Calculated properties

r2SCAN+D3(BJ)-ATM predicts that a neutral Hf antisite on the Ta site in trigonal HfTaS2Te2 in P3m1 (24-atom supercell) has a density of states N(E) averaged over approximately E_F ± 0.4 eV of 0.400 states/eV per atom.

BEEF-vdW gives a neutral missing Ta atom in cubic HfZrTa4 in F-43m (24-atom supercell) a density of states N(E) averaged over approximately E_F ± 0.4 eV of 1.374 states/eV per atom.

r²SCAN predicts that Sb substituting for Se (next to 3 Cd and 1 Hg) in Cd3HgSe2Te2 in Pm (1 in 8) (remark: doubtful) has a net μ_spin per cell of 0.445 Bohr magnetons and a largest local spin magnetic moment μ_spin of 0.108 Bohr magnetons.

r²SCAN predicts that substitutional B on the C site in cubic Co3GaC in Pm-3m (sublattice concentration 1/7) has an a-axis lattice constant of 3.701 Å, a ⟨d_NN⟩ (dopant site, 6-fold coordination) of 1.886 Å and a per-atom volume change ΔV/V_0 of 0.452 %.

HSE06 predicts that a neutral missing As atom in orthorhombic Nb5B2As in Fmmm (relative to the pure elements, supercell of 32 atoms) (remark: doubtful: it includes the strain energy of another functional's geometry) has a defect formation enthalpy ΔH_f of 6.0 eV.

HISS predicts that tetragonal LuCo2Ge2(1 0 0) surface in I4/mmm (7.7 Å thick film) has a work function of 4.2 eV.

PBEsol predicts that a neutral missing Ag atom (next to 4 Br and 2 Cl) in tetragonal CsAgBr2Cl in I4/mmm (relative to the pure elements, supercell of 30 atoms) (remark: doubtful) has a defect formation enthalpy ΔH_f of 1.4 eV.

r2SCAN+rVV10 predicts that the (110) surface of Ni3InAl2 in P4/mmm (8.3 Å film) has a surface energy per unit area of 1.7 J/m2.

AM05+SOC predicts that substitutional Fe on the Ag site in L12 Pt3Ag in Pm-3m (sublattice concentration 1/8) has a density of states N(E) averaged over approximately E_F ± 0.4 eV of 0.961 states/eV per atom, a net μ_spin per cell of 4.15 Bohr magnetons, a largest local spin magnetic moment μ_spin of 3.190 Bohr magnetons and a magnitude of the largest atomic orbital magnetic moment of 0.029 Bohr magnetons.

SOGGA11 predicts that tetragonal Y2RuNi3P4 in P-4m2 has a density of states N(E) averaged over approximately E_F ± 0.4 eV of 0.459 states/eV per atom.

evGW0@r2SCAN predicts that trigonal Pb2GeBr6 in P-31m has a calculated band gap of 3.4 eV.

SCAN predicts that a neutral missing Sb atom (site 5 of 5) in trigonal InGa5AsSb5 in P3m1 (relative to the pure elements, supercell of 36 atoms) (remark: doubtful: it includes the strain energy of another functional's geometry) has a defect formation enthalpy ΔH_f of 1.5 eV.

PBEsol gives orthorhombic Sc2AgAuSn2S8 in Imm2 a mean interatomic distance between gold and its 4 nearest neighbouring atoms of 2.445 Å.

r2SCAN+D4 predicts that monoclinic Bi4Se3SCl4 in Pm has a hole effective mass m_h* harmonically averaged over directions of 1.493 m0.

r²SCAN predicts that substitutional In on the Si site in hexagonal Ti4AuSiN2 in P-6m2 (sublattice concentration 1/4) has a density of states N(E) averaged over approximately E_F ± 0.4 eV of 0.451 states/eV per atom.

LDA predicts that substitutional Ag on the Pt site in hexagonal CaPtP in P-6m2 (x_Ag = 25%) has a density of states N(E) averaged over approximately E_F ± 0.4 eV of 0.361 states/eV per atom.

r²SCAN predicts that substitutional Hf on the Zr site (7-fold site) in monoclinic Zr3CoSi3 in C2/m (sublattice concentration 1/18) has an energy of substitution of 0.3 eV.

r2SCAN+D3(BJ)-ATM+SOC predicts that orthorhombic Y6In5Ga(1 0 0) surface in Cmmm (7.8 Å thick film) (remark: doubtful: it includes the strain energy of another functional's geometry) has a surface energy per unit area of 1.1 J/m2.

PBEsol predicts that the (110) surface of Sc4ZrZn in P4/mmm (9.1 Å film) has a work function of 3.2 eV.

PET-OMAD-S (machine-learned potential) predicts that rhombohedral La2Y3(0001) surface in R-3m (14.5 Å thick film) has a surface energy per unit area of 0.8 J/m2.

MGGAC predicts that a free-standing 2D crystal of orthorhombic MgSn2O3 in Pmmn (2-layer stack) has an ionisation energy of 4.9 eV.

HSE06 predicts that substitutional Nb on the Ti site in monoclinic K2TiBr4I2 in C2/m (sublattice concentration 1/4) has a calculated ε(lowest unoccupied) − ε(highest occupied) of 1.507 eV, a net μ_spin per cell of 1 Bohr magnetons and a largest local spin magnetic moment μ_spin of 0.772 Bohr magnetons.

r²SCAN gives cubic SrMg4La in F-43m an a-axis lattice constant of 8.939 Å.

HSE06 gives hexagonal Fe6SiGe2(10-10) surface in P-62m (11.2 Å thick film) a calculated band gap of 0.0 eV.

PBEsol predicts that CoNiAl3 in Imm2 has an a-axis lattice constant of 2.776 Å, a lattice parameter b of 3.651 Å, a c lattice constant of 12.77 Å, a crystallographic density D_x of 5.095 g/cm³, a ⟨d_NN⟩ of 2.391 Å and a shortest interatomic contact of 2.384 Å.

PBEsol predicts that rhombohedral Co3Cu(11-20) surface in R-3m (3.7 Å thick film) has a surface energy per unit area of 2.7 J/m2.

PET-OMAD-S (machine-learned potential) predicts that substitutional Hf on the Ti site (13-fold site) in hexagonal Ti6FeIn2 in P-62m (sublattice concentration 1/18) has an energy of substitution of 0.1 eV.

PBEsol predicts that tetragonal WRhPt(1 0 0) surface in I4mm (11.0 Å thick film) has a density of states N(E) averaged over approximately E_F ± 0.2 eV of 0.921 states/eV per atom.

r2SCAN+D3(BJ) predicts that substitutional Sn on the Al site (site 1 of 2) in triclinic In5Al2P7 in P1 (sublattice concentration 1/4) has a calculated maximum bandgap in the neighbourhood of the Fermi energy of 1.290 eV and a calculated ε(lowest unoccupied) − ε(highest occupied) of 0.000 eV.

rVV10 gives substitutional N on the S site (site 1 of 3) in trigonal NbW3S3Se5 in P3m1 (sublattice concentration 1/9) a density of states N(E) averaged over approximately E_F ± 0.4 eV of 0.344 states/eV per atom.

SevenNet-l3i5 (machine-learned potential) predicts that orthorhombic IrPTe in Pmn21 has a frequency of the lowest Γ-point optical mode (negative values denote imaginary frequencies) of 78.35 cm^-1.

OFR2 predicts that tetragonal Sr4PbS5(1 1 0) surface in I4/m (13.3 Å thick film) has an EA of 1.4 eV.